DFT results

| Crystal | Space group | System | Method | Remark | Substitution energy [eV] |
|---|---|---|---|---|---|
| HfTi2N3 | P4/nmm, #129 | sulfur atom occupying a nitrogen lattice site (next to 6 Ti), substituted fraction x = 1/24 | r2SCAN meta-GGA | doubtful | 2.21 |
| Pd3Au3Ga2 | P-62m, #189 | lithium atom occupying a palladium lattice site, substituted fraction x = 1/9 | r²SCAN+rVV10 | - | -0.10 |
| Y3Zn2Ga4 | C2/m, #12 | tantalum atom occupying an yttrium lattice site (site 2 of 2), substituted fraction x = 1/9 | vdW-DF3-opt1 | doubtful: it includes the strain energy of another functional's geometry | 2.17 |
| Ba3Si6N2O12 | P-3 | As substituting for N, 1 in 4 | WC | doubtful: it includes the strain energy of another functional's geometry | 6.00 |
| In4Ga2P3Sb3 | P1 | Ge substituting for In (site 2 of 2), 1 in 8 | DFT-LDA | doubtful: it includes the strain energy of another functional's geometry | 0.88 |
| TiSnSe4 | P-3m1, #164 | antimony atom occupying a tin lattice site, substituted fraction x = 1/6 | r²SCAN+D3(BJ)+SOC | - | 0.91 |
| In3GaAl2Sb6 | Pmm2 | Ge substituting for Sb (site 3 of 4), 1 in 24 | r2SCAN meta-GGA | doubtful | 0.83 |
| tetragonal SrCuO2 | - | rhodium atom occupying a strontium lattice site, substituted fraction x = 1/8 | r²SCAN+D3(BJ) | - | 6.60 |
| Mg3Nb6O11 | P-3m1, #164 | lutetium atom occupying a magnesium lattice site (6-fold site), substituted fraction x = 1/6 | N12 | doubtful: it includes the strain energy of another functional's geometry | -0.39 |
| AgCuHgGeTe4 | I-4, #82 | antimony atom occupying a germanium lattice site, substituted fraction x = 1/4 | HSE06 hybrid DFT | - | 0.82 |
| tau-MnAl | P4/mmm, #123 | magnesium atom occupying a manganese lattice site, substituted fraction x = 1/16 | r²SCAN+rVV10 | - | 1.27 |
| Ta2Fe3Ga | P63/mmc, #194 | aluminum atom occupying a gallium lattice site, substituted fraction x = 1/6 | DFT (PBEsol) | - | -0.12 |
| CdHg2S2Se | C2 | Cl substituting for Se, 1 in 4 | MACE-MPA-0+D3(BJ) (machine-learned potential) | - | -0.56 |
| Sr3BSbO3 | P63/mmc, #194 | phosphorus atom occupying an antimony lattice site, substituted fraction x = 1/6 | DFT (PBEsol) | - | 0.19 |
| ordered LiBa0.5Ca0.5P | P-3m1, #164 | cesium atom occupying a barium lattice site, substituted fraction x = 1/4 | PET-MAD-S 1.6 (machine-learned potential) | - | 2.44 |
| Ti6PtAu | Pm-3, #200 | zinc atom occupying a gold lattice site, substituted fraction x = 1/4 | r2SCAN meta-GGA | - | 1.06 |